DFT results

Task: estimate the DFT-HSE06 result for a P_Ga^0 center (site 7 of 8) in trigonal Ga4PAs3 [P3m1] (supercell size: 48 atoms, reference: pure elements) (remark: doubtful: it includes the strain energy of another functional's geometry).
Answer: formation enthalpy 2.97 eV